Au₆Ag₁₅Zn₁₀Ni₂ [Cm, No. 8] (short dopant–dopant distance) was studied in r²SCAN, where its density of states within about 0.4 eV of the Fermi level equals 0.333 states/eV per atom.
A Sn-on-Zn substitution in Sc₄AgZn₂In [R3̄m, No. 166] (1/8 substitution) was studied in MS0, where its density of states within about 0.4 eV of the Fermi level equals 0.694 states/eV per atom.
A neutral Sr interstitial in SrZn3Ga9 [P-1] (26-atom cell) was studied in HSE06 (remark: doubtful: a label or description may not fit the structure that was computed), where its density of states within about 0.4 eV of the Fermi level equals 0.276 states/eV per atom.
Within r²SCAN, Au₈InSn₂ [C2/m, No. 12] is found to have a density of states within about 0.4 eV of the Fermi level of 0.317 states/eV per atom.
A Nb-on-Si substitution in linzhiite (iron disilicide) (1/16 substitution) was studied in GGA-PBEsol, where its density of states within about 0.4 eV of the Fermi level equals 0.485 states/eV per atom.
Mg8Sb3AsN2 [Amm2] was studied in r²SCAN, where its density of states within about 0.4 eV of the Fermi level equals 0.389 states/eV per atom and its energy of mixing from Mg4Sb2N and Mg4As2N in the I4/mmm structure equals 12.10 meV/atom.
Sr₂Pt₃Ga₄Sn [P4̄m2, No. 115] was studied in r2SCAN+D3(BJ)-ATM, where its density of states within about 0.4 eV of the Fermi level equals 0.437 states/eV per atom.
A neutral vacancy on the Si sublattice in HfPt₂Si₂ [I4/mmm, No. 139] (periodic cell with 25 atoms) was studied in r²SCAN, where its density of states within about 0.4 eV of the Fermi level equals 0.466 states/eV per atom.